[LAK on r²SCAN geometries] amorphous 4:1:1 indium-gallium-zinc oxide, O atom (bonded to 2 In and 1 Ga; 3.69 Å from the defect) at interstitial H (charge -1; as a hydroxyl; nearest metals Ga at 2.5 Å, Zn at 2.7 Å, In at 2.7 Å, Zn at 3.1 Å and In at 3.2 Å) (remark: such values missed their lab check; a learned potential made the glass; it may ionize in a larger cell; metals trap two of the electrons, and in HSE06 such forms are almost never as stable as charge +1): ¹⁷O quadrupolar coupling constant C_Q = 4.68 MHz
[ωB97X-D3(BJ)] the gas-phase ligand exchange Ti(CH3)Cl3 + AlH3 → TiHCl3 + AlH2(CH3): ΔS_rxn at 298 K and 1 bar = 25.5 J/(mol K), zero-point vibrational energy contribution to the heat of reaction = 2.5 kJ/mol
[r²SCAN-D4//PBE0-D3(BJ)] the gas-phase reaction Sb(CF3)Cl2 → SbCl2 + CF3: BDE at 298 K = 202.4 kJ/mol
[LDA] layered hexagonal (held flat) GaN with Si on 12.5% of the cation sites and compensating vacancies on 4.17% of the cation sites, stress-free, one quasi-random Ga40Si6N48 cell (remark: not checked against measurements): unit-cell edge length a = 3.239 Å, c = 4.647 Å